{"compound": "CH₃CH₂CH₂C(a) → CH₃CH₂CHC(a) + H(a) on the Al-terminated (100) face of RuAl", "method": "rev-vdW-DF2", "d_TS(C-H), breaking bond [angstrom]": 1.80, "magnitude of the imaginary vibrational wavenumber at the saddle point, slab kept rigid [1/cm]": 557, "net QTAIM charge on the adsorbate in the transition state [e]": -2.02, "zero-point energy contribution to the forward activation barrier [eV]": -0.13}
{"compound": "amorphous SiO2 with 4.1 OH per nm²", "system": "reaction O-H* + RuCp2 → O-Ru(C5H5)* + CpH (RuCp2 = bis(cyclopentadienyl)ruthenium) at a full inhibitor layer of butylphosphonic acid (bound by BuPO3H2 + OH* → PC4H10O3* + H2O; 3.4 per nm²), less one molecule per cell,, 1.45 nm² cell", "method": "ωB97M-V//r²SCAN+rVV10", "remark": "not checked against measurements; an unconfirmed saddle; one patch of a glass that a learned potential made; the slab has a lower form", "E_TS − E(separated reactants) [eV]": 1.46, "E_a from the adsorbed state [eV]": 2.51, "transition-state destabilization by the inhibitor (positive if raised), inhibited minus uninhibited surface at their respective best sites [eV]": 0.65}
{"compound": "BN", "space_group": "F4̄3m, no. 216", "system": "C incorporated on the B sublattice, charge 0, spin 1/2, about C3v symmetry, nucleus: N with 4 B at 1.55 to 1.56 Å, 3.75 Å from the atom with the most spin, mean of 3 alike", "method": "DD-PBE0 on HSE06 geometries", "remark": "this charge is never the stable one", "¹⁴N isotropic hyperfine coupling constant [MHz]": 5.50, "¹⁴N dipolar HFCC A_dip (A∥ = A_iso + 2A_dip) [MHz]": 0.29, "¹⁴N nuclear quadrupole coupling constant [MHz]": 0.06, "∫(ρ↑ − ρ↓) dV over the atom's Voronoi cell [electrons]": 0.005}
{"compound": "clean Ru(0001)", "system": "reaction Hf(MeCp)2Me(OMe) → C14H19HfO* + H* (by C-H scission; Hf(MeCp)2Me(OMe) = methoxo(methyl)bis(methylcyclopentadienyl)hafnium) at a full inhibitor layer of pyridine (bound by pyridine → pyridine*; 2.5 per nm²), less one molecule per cell,, 1.57 nm² surface unit cell", "method": "r²SCAN+rVV10", "remark": "an unconfirmed saddle", "Bader atomic charge of the C atom taking part in the reaction, at the transition state [e]": -0.33, "Bader atomic charge of the H atom taking part in the reaction, at the transition state [e]": -0.03}
{"compound": "clean GaAs(001)-c(4×4)β", "system": "neutral P atom on As's site, 1.28 nm² cell", "method": "ωB97M-V//r²SCAN+rVV10", "remark": "r2SCAN+rVV10 missed its lab check", "segregation energy from the eighth atomic layer to the top atomic layer (negative if favourable) [eV]": 0.37, "segregation energy from the eighth atomic layer to the second atomic layer (a fourfold site next to two anions) (negative if favourable) [eV]": 0.08, "segregation energy from the eighth atomic layer to the second atomic layer (a threefold site next to one anion) (negative if favourable) [eV]": 0.24, "segregation energy from the eighth atomic layer to the fourth atomic layer (negative if favourable) [eV]": -0.10, "segregation energy from the eighth atomic layer to the sixth atomic layer (negative if favourable) [eV]": 0.01}
{"compound": "clean Ir(111)", "system": "C atom (bonded to 3 H and C) of intact adsorbed BuSH, adsorbate coverage of 0.98 per nm²", "method": "PBEsol ΔSCF on r²SCAN+rVV10 geometries", "remark": "not checked against measurements", "core-level C 1s binding-energy shift (relative to C bonded to 3 H and C in gaseous BuSH, after adding the adsorbate-free surface's work function) [eV]": -0.89}
{"compound": "cassiterite (SnO₂)", "system": "C incorporated on the O sublattice, q = +4", "method": "r2SCAN", "remark": "metastable, as the same atoms form a lower defect; a lower, rearranged state exists", "Bader atomic charge at a single O site (distance to defect centre: 1.6 Å) [e]": -1.21, "Bader atomic charge at a single O site (distance to defect centre: 2.0 Å) [e]": -1.20, "Bader atomic charge at a single Sn site (distance to defect centre: 2.0 Å) [e]": 2.37, "Bader atomic charge at a single O site (distance to defect centre: 2.1 Å) [e]": -1.21, "Bader atomic charge at a single Sn site (distance to defect centre: 2.5 Å) [e]": 2.50, "average partial charge from Bader analysis of 3 oxygen atoms 2.8 Å away from the defect center [e]": -1.26}
{"compound": "reaction BrO₂(g) → BrO(g) + O(g)", "method": "B2GP-PLYP-D3(BJ)//ωB97X-D3(BJ)", "remark": "not checked against measurements", "bond dissociation energy (BDE) at 0 K [eV]": 2.14}
{"compound": "Ni single atom on defective free-standing 1H-WSe₂ monolayer with a seven-atom vacancy (1 W + its 6 Se neighbours)", "method": "r²SCAN+rVV10", "remark": "not checked against measurements; the empty opening is metastable; the atom falls into the opening, which then holds it; a hop in from further out wasn't calculated; leaving the opening costs more", "through-plane migration barrier across the sheet from the landing site [eV]": 0.00}
{"compound": "clean W(100)", "system": "one impact of a neutral 15 eV He atom, incident along the normal, on a line that passes 0.81 Å from W at the top and 1.67 Å from W 1.5 Å below the top, slab at 0 K", "method": "r²SCAN molecular dynamics", "remark": "one trajectory, not a mean", "deepest penetration of the helium projectile beneath the uppermost slab atom (negative if it stays above that atom) [angstrom]": -0.54, "projectile–W d_min over the whole run [angstrom]": 1.21, "energy of the most energetic W recoil in the target [eV]": 0.44}
{"compound": "isolated system of one neutral manganese atom and one neutral germanium atom", "system": "lowest state found, head-on (180° c.m. scattering), c.m. energies", "method": "scalar-relativistic CCSD(T)", "remark": "not checked against measurements; less sure, as one determinant describes the pair poorly", "minimum approach distance at an energy of 100 eV [angstrom]": 1.003}
{"compound": "reaction CuH₂⁺(g, rearranged) → CuH⁺(g) + H(g)", "method": "ωB97M-V//ωB97X-D3(BJ)", "remark": "not checked against measurements; the double hybrid and the other functionals disagree", "E_diss at 0 K [eV]": 4.04}